crystal; system; theory; result
ring-C6 adsorbed on Al-terminated RuAl(100); ring-C6: a ring of bare carbon atoms; rev-vdW-DF2; "net Bader charge on the adsorbate -2.99 e; work function change on adsorption (one adsorbate per 1.07 nm²) 0.82 eV; highest harmonic wavenumber of the adsorbate 1755 cm-1"
CCCC adsorbed on Si-terminated t-MoSi₂(112); -; rev-vdW-DF2; "net Bader charge on the adsorbate -4.23 e; work function change on adsorption (one adsorbate per 1.24 nm²) 0.05 eV; highest harmonic wavenumber of the adsorbate 1176 cm-1"